HBr(ads) + O(ads) → OH(ads) + Br(ads) on Si-terminated tetragonal MoSi2(112); rev-vdW-DF2 (remark: not checked against measurements); reaction energy (each species adsorbed separately): -1.71 eV
rearranged OH-bearing amorphous Al2O3 surface at an adsorbed HCl coverage of 3.6 nm⁻², removal of one surface atom as AlCl3(g), cell area 1.11 nm²; rev-vdW-DF2//r²SCAN+rVV10 (remark: not checked against measurements; a rebuilt layer, which a real surface needn't reach; an upper bound; one patch of a glass that a learned potential made); removal energy (at the easiest site found, with any ligands taken from the surface): 3.05 eV